Simulation summary

When the reaction Ir(EtCp)(chd)* → Ir(cyclo[CH2CHCHCHCHCH])(EtCp)* + H* on Ir(211) precovered with 7.7 NH per nm² (1.82 nm² cell, chd: 1,3-cyclohexadiene) is calculated with harmonic transition-state theory on r2SCAN+rVV10//rev-vdW-DF2 (remark: the same calculation in rev-vdW-DF2 missed its lab check on clean surfaces' barriers; an adsorbate's ring lies on the surface, and has nearly left its metal; may be too fast, as any rise to the separated fragments isn't counted), the log10(k1/s⁻¹), forward step, T = 200 °C is 5.4, the log10(k1/s⁻¹), forward step, T = 300 °C is 6.6 and the log10(k1/s⁻¹), forward step, T = 400 °C is 7.5.

When the reaction Si2H6* → 2 SiH3* on Ru(10-15) precovered with 2.4 Me-amd per nm² (1.69 nm² cell, Me-amd: N,N'-dimethylacetamidinate) is calculated with harmonic transition-state theory on rev-vdW-DF2 (remark: this method missed its lab check on clean surfaces' barriers; an adsorbate has partly split; an adsorbed state may be short-lived; it may split as it lands; the barrier may be far too high, as the path may not begin at the reactant's lowest pose; only an estimate, as no saddle converged), the log10(k1/s⁻¹), forward step, T = 200 °C is 6.6, the log10(k1/s⁻¹), forward step, T = 300 °C is 7.7 and the log10(k1/s⁻¹), forward step, T = 400 °C is 8.4.

When the reaction Rh(C2H4)2(acac)* → Rh(C2H4)(acac)* + C2H4* on Rh(111) precovered with 15.9 Zn per nm² (1.57 nm² cell, acac: acetylacetonate) is calculated with harmonic transition-state theory on optB88-vdW//rev-vdW-DF2 (remark: the same calculation in rev-vdW-DF2 missed its lab check on clean surfaces' barriers; may be too fast, as any rise to the separated fragments isn't counted), the log10(k1/s⁻¹), forward step, T = 200 °C is 7.5, the log10(k1/s⁻¹), forward step, T = 300 °C is 8.7, the log10(k1/s⁻¹), forward step, T = 400 °C is 9.5 and the base-10 logarithm of the reactive sticking coefficient at 300 °C is -0.8.

We ran harmonic transition-state theory on optB88-vdW//rev-vdW-DF2 on the reaction MoO2(acac)2* + O* → MoO2(acac)* + CH3C(O)2CHC(CH3)O* on Mo(321) (acac: acetylacetonate) (remark: the same calculation in rev-vdW-DF2 missed its lab check on barriers; a lower path, on which other bonds change too, may exist; the barrier may be far too high, as the path may not begin at the reactant's lowest pose; only an estimate, as no saddle converged) and found that its common logarithm of the rate constant of the forward reaction in s⁻¹ per site, at 200 °C and unit coverages is -11.5, its common logarithm of the rate constant of the forward reaction in s⁻¹ per site, at 300 °C and unit coverages is -7.3, its common logarithm of the rate constant of the forward reaction in s⁻¹ per site, at 400 °C and unit coverages is -4.4 and its log10 of the reverse rate constant in s⁻¹ at 300 °C, per site at unit coverages is -10.2.

When the reaction Al(acac)(CH3)2* → Al(acac)(CH3)* + CH3* on Al/Cu-terminated θ-CuAl2(101) (acac: acetylacetonate) is calculated with harmonic transition-state theory on rev-vdW-DF2 (remark: this method missed its lab check on barriers), the log10(k1/s⁻¹), forward step, T = 200 °C is 5.0, the log10(k1/s⁻¹), forward step, T = 300 °C is 6.3, the log10(k1/s⁻¹), forward step, T = 400 °C is 7.2, the log10 of the reverse rate constant in s⁻¹ at 300 °C, per site at unit coverages is 1.9 and the base-10 logarithm of the reactive sticking coefficient at 300 °C is -3.8.

We ran harmonic transition-state theory on optB88-vdW//rev-vdW-DF2 on the reaction NiCp(NO)* → Ni(Cp)* + NO* on Al/Ni-terminated NiAl(110) precovered with 6.4 CH3 per nm² (0.94 nm² cell) (remark: the same calculation in rev-vdW-DF2 missed its lab check on clean surfaces' barriers; the saddle has no imaginary mode on a rigid slab; may be too fast, as any rise to the separated fragments isn't counted) and found that its log10(k1/s⁻¹), forward step, T = 200 °C is 4.7, its log10(k1/s⁻¹), forward step, T = 300 °C is 6.1, its log10(k1/s⁻¹), forward step, T = 400 °C is 7.1 and its common logarithm of the reaction probability per surface collision from the gas phase at 300 °C, layer blocking not included is 0.0.

We ran harmonic transition-state theory on r2SCAN+rVV10//rev-vdW-DF2 on MoO₂I* → MoOI* + O* on the Mo/Si-terminated (110) surface of tetragonal MoSi₂ (remark: the same calculation in rev-vdW-DF2 missed its lab check on barriers) and found that its log10(k1/s⁻¹), forward step, T = 200 °C is 8.4, its log10(k1/s⁻¹), forward step, T = 300 °C is 9.1, its log10(k1/s⁻¹), forward step, T = 400 °C is 9.6 and its log10 of the reverse rate constant in s⁻¹ at 300 °C, per site at unit coverages is 7.0.

We ran harmonic transition-state theory on RPBE//rev-vdW-DF2 on the splitting of surface-bound RuF₅ into adsorbed RuF₄ and one fluorine adatom on the aluminum-terminated (100) face of RuAl precovered with 22.3 ruthenium atoms per square nanometer (1.07 nm² cell) (remark: the layer rearranges into a lower form than its reference; an adsorbed state may be short-lived; it may split as it lands; the layer has a lower arrangement that the search missed; counts from the reactant's rearranged layer; the layer is metastable; may be too fast, as any rise to the separated fragments isn't counted; further bonds break past the saddle) and found that its log10(k1/s⁻¹), forward step, T = 200 °C is -1.0, its log10(k1/s⁻¹), forward step, T = 300 °C is 1.4 and its log10(k1/s⁻¹), forward step, T = 400 °C is 3.1.